crystal  symmetry  functional  average volume per atom [Å^3/atom]
orthorhombic ZrTi3O8  Immm, orthorhombic  rigid-ion Morse (force field)  11.1
orthorhombic Ga4PAs2Sb  Pmm2, orthorhombic  PET-OMat-S (machine-learned potential)  24.5
cubic In3BP4  P-43m, cubic  PBEsol  21.2
zinc-blende GaSb  F-43m  PBE+D3(BJ)  28.8